## amorphous SiO2 with 4.1 OH per nm², reaction [C6H6O3P]* + Ru(tmm)(CO)3 → [C6H6O3P]Ru(tmm)(CO)2* + CO (Ru(tmm)(CO)3 = tricarbonyl(trimethylenemethane)ruthenium) at a full inhibitor layer of phenylphosphonic acid (bound by PhPO3H2 + OH* → PC6H6O3* + H2O; 3.4 per nm²), 1.45 nm² cell
rev-vdW-DF2//r2SCAN+rVV10 results
remark: not checked against measurements; an unconfirmed saddle; one patch of a glass that a learned potential made; the slab has a lower form
energy of the transition state with respect to the separated reactants: 1.41 eV
activation barrier relative to the adsorbed state: 1.91 eV